Computed values

Formula, Space group, Method, Remark, Result
K2BiRuO6, Fm-3m, r2SCAN meta-GGA, doubtful, theoretical density 5.493 g/cc; a 8.366 angstrom; mean distance d_avg of the 6 nearest atoms from the Bi site 2.296 angstrom
TiTaMo2, Pmmm, r2SCAN meta-GGA, -, theoretical density 10.75 g/cc; average distance from each atom to its closest neighbor 2.704 angstrom; a 3.197 angstrom; b 4.363 angstrom; lattice parameter c 4.661 angstrom; mean distance d_avg of the 8 nearest atoms from the Mo site 2.765 angstrom
Zn7Al, Fm-3m, r2SCAN meta-GGA, -, theoretical density 6.893 g/cc; average distance from each atom to its closest neighbor 2.743 angstrom; a 7.758 angstrom; mean distance d_avg of the 12 nearest atoms from the Zn site 2.743 angstrom
CdPbPAs, R3m, r2SCAN meta-GGA, -, theoretical density 6.197 g/cc; average distance from each atom to its closest neighbor 2.608 angstrom; a 4.327 angstrom; lattice parameter c 21.09 angstrom; mean distance d_avg of the 4 nearest atoms from the Pb site 2.720 angstrom
Mo4Al3Pt, Fmm2, r2SCAN meta-GGA, -, theoretical density 8.993 g/cc; average distance from each atom to its closest neighbor 2.604 angstrom; a 5.405 angstrom; b 9.032 angstrom; lattice parameter c 9.983 angstrom; mean distance d_avg of the 12 nearest atoms from the Al site 2.791 angstrom
Cu3Ag, I4/mmm, r2SCAN meta-GGA, -, theoretical density 9.576 g/cc; average distance from each atom to its closest neighbor 2.635 angstrom; a 3.727 angstrom; lattice parameter c 7.453 angstrom; mean distance d_avg of the 12 nearest atoms from the Ag site 2.635 angstrom
Zr2HfN, P6_3/mmc, r2SCAN meta-GGA, -, theoretical density 8.711 g/cc; average distance from each atom to its closest neighbor 2.516 angstrom; a 3.245 angstrom; lattice parameter c 15.67 angstrom; mean distance d_avg of the 12 nearest atoms from the Hf site 3.231 angstrom
YRu2P2, I4/mmm, r2SCAN meta-GGA, -, theoretical density 7.536 g/cc; average distance from each atom to its closest neighbor 2.490 angstrom; a 4.032 angstrom; lattice parameter c 9.569 angstrom; mean distance d_avg of the 16 nearest atoms from the Y site 3.112 angstrom
TaAu2Al, P63/mmc, r2SCAN meta-GGA, -, theoretical density 14.28 g/cc; average distance from each atom to its closest neighbor 2.687 angstrom; a 4.351 angstrom; lattice parameter c 8.537 angstrom; mean distance d_avg of the 8 nearest atoms from the Ta site 2.868 angstrom
Sb8Te11S, Pm, r2SCAN+D3(BJ), -, theoretical density 6.048 g/cc; average distance from each atom to its closest neighbor 2.826 angstrom; a 12.06 angstrom; b 4.211 angstrom; lattice parameter c 13.03 angstrom; conventional unit cell angle β 90.67 deg
Zr3C, Immm, r2SCAN meta-GGA, -, theoretical density 6.138 g/cc; average distance from each atom to its closest neighbor 2.287 angstrom; a 3.351 angstrom; b 4.572 angstrom; lattice parameter c 10.09 angstrom; mean distance d_avg of the 2 nearest atoms from the Zr site 2.288 angstrom
SiGe9, Cm, r2SCAN meta-GGA, -, theoretical density 5.027 g/cc; average distance from each atom to its closest neighbor 2.434 angstrom; a 13.24 angstrom; b 3.995 angstrom; lattice parameter c 9.782 angstrom; conventional unit cell angle β 119.5 deg
Nb3S2, I4/mmm, r2SCAN+D3(BJ), -, theoretical density 6.724 g/cc; average distance from each atom to its closest neighbor 2.555 angstrom; a 3.333 angstrom; lattice parameter c 15.24 angstrom; average distance from the Nb site to its first coordination shell 2.915 angstrom
MgZnO2, I-42d, r2SCAN meta-GGA, -, theoretical density 4.279 g/cc; average distance from each atom to its closest neighbor 1.968 angstrom; a 4.541 angstrom; lattice parameter c 9.161 angstrom; mean distance d_avg of the 4 nearest atoms from the Mg site 1.965 angstrom
HfTi5Fe4Ni2, I4/mmm, r2SCAN meta-GGA, -, theoretical density 7.874 g/cc; average distance from each atom to its closest neighbor 2.563 angstrom; a 4.229 angstrom; lattice parameter c 17.89 angstrom; average distance from Hf to its 8 nearest neighbors 2.627 angstrom; average distance from Ti to its 8 nearest neighbors 2.580 angstrom
LaNbSe4, I4_1/a, r2SCAN meta-GGA, -, theoretical density 5.271 g/cc; average distance from each atom to its closest neighbor 2.529 angstrom; a 6.734 angstrom; lattice parameter c 15.22 angstrom; average distance from the Se site to its first coordination shell 2.414 angstrom
K4OBrI, I4mm, HSE06 hybrid DFT, -, theoretical density 2.667 g/cc; average distance from each atom to its closest neighbor 2.851 angstrom; a 5.244 angstrom; lattice parameter c 17.17 angstrom; average distance from the K site to its first coordination shell 2.603 angstrom
ScPtSn, F-43m, r2SCAN meta-GGA, -, theoretical density 9.152 g/cc; average distance from each atom to its closest neighbor 2.765 angstrom; a 6.385 angstrom; mean distance d_avg of the 8 nearest atoms from the Pt site 2.765 angstrom
Cd2PAt, I-42d, r2SCAN meta-GGA, -, theoretical density 5.805 g/cc; average distance from each atom to its closest neighbor 2.655 angstrom; a 6.493 angstrom; lattice parameter c 12.64 angstrom; mean distance d_avg of the 2 nearest atoms from the Cd site 2.478 angstrom
KLaF4 (potassium lanthanum fluoride), P4/mmm, r2SCAN meta-GGA, -, theoretical density 4.123 g/cc; average distance from each atom to its closest neighbor 2.477 angstrom; a 4.076 angstrom; lattice parameter c 6.156 angstrom; mean distance d_avg of the 8 nearest atoms from the K site 2.683 angstrom
MgY2ScO, P4/mmm, r2SCAN meta-GGA, -, theoretical density 4.147 g/cc; average distance from each atom to its closest neighbor 2.519 angstrom; a 4.880 angstrom; mean distance d_avg of the 6 nearest atoms from the O site 2.364 angstrom
Sb2O2S, C2/c, GGA-PBEsol, -, theoretical density 5.501 g/cc; average distance from each atom to its closest neighbor 2.171 angstrom; a 10.13 angstrom; b 6.030 angstrom; lattice parameter c 6.607 angstrom; conventional unit cell angle β 113.1 deg
CuHgGaTe3, Cm, r2SCAN meta-GGA, -, theoretical density 6.645 g/cc; average distance from each atom to its closest neighbor 2.618 angstrom; a 14.53 angstrom; b 4.374 angstrom; lattice parameter c 6.239 angstrom; conventional unit cell angle β 115.4 deg
Ga6As5N, P31m, r2SCAN meta-GGA, -, theoretical density 5.481 g/cc; average distance from each atom to its closest neighbor 2.242 angstrom; a 6.675 angstrom; lattice parameter c 6.335 angstrom; average distance from N to its 4 nearest neighbors 2.008 angstrom; average distance from As to its 4 nearest neighbors 2.451 angstrom
BaScGa, P4/nmm, r2SCAN meta-GGA, -, theoretical density 4.514 g/cc; average distance from each atom to its closest neighbor 3.033 angstrom; a 4.952 angstrom; lattice parameter c 7.560 angstrom; mean distance d_avg of the 4 nearest atoms from the Ga site 2.834 angstrom
Cd2GeSiAs3P, P1, r2SCAN meta-GGA, -, theoretical density 5.055 g/cc; average distance from each atom to its closest neighbor 2.389 angstrom; a 5.874 angstrom; b 5.913 angstrom; lattice parameter c 6.874 angstrom; average distance from P to its 4 nearest neighbors 2.440 angstrom
Mg2ScTi3C2Sn2, Fmmm, r2SCAN meta-GGA, -, theoretical density 5.107 g/cc; average distance from each atom to its closest neighbor 2.334 angstrom; a 8.530 angstrom; b 8.673 angstrom; lattice parameter c 8.766 angstrom; average distance from Sc to its 2 nearest neighbors 2.248 angstrom
PtS6F2, C2/m, r2SCAN+rVV10, -, theoretical density 3.978 g/cc; average distance from each atom to its closest neighbor 2.027 angstrom; a 8.167 angstrom; b 11.31 angstrom; lattice parameter c 4.107 angstrom; conventional unit cell angle β 110.5 deg
Zn2Hg2SeS3, P1, HSE06 hybrid DFT, -, theoretical density 6.235 g/cc; average distance from each atom to its closest neighbor 2.391 angstrom; a 3.919 angstrom; b 6.403 angstrom; lattice parameter c 7.644 angstrom; mean distance d_avg of the 4 nearest atoms from the Hg site 2.698 angstrom
Li2Ge, Cmcm, GGA-PBEsol, -, theoretical density 3.190 g/cc; average distance from each atom to its closest neighbor 2.643 angstrom; a 4.503 angstrom; b 8.617 angstrom; lattice parameter c 4.642 angstrom; mean distance d_avg of the 14 nearest atoms from the Ge site 2.871 angstrom
Ir2Rh2Cu, Cm, r2SCAN meta-GGA, -, theoretical density 16.04 g/cc; average distance from each atom to its closest neighbor 2.657 angstrom; a 8.452 angstrom; b 3.785 angstrom; lattice parameter c 5.980 angstrom; conventional unit cell angle β 135.0 deg
Na3TaSe2S2, Fmm2, r2SCAN meta-GGA, -, theoretical density 3.266 g/cc; average distance from each atom to its closest neighbor 2.498 angstrom; a 8.781 angstrom; b 9.124 angstrom; lattice parameter c 11.98 angstrom; mean nearest-neighbour distance of S 2.275 angstrom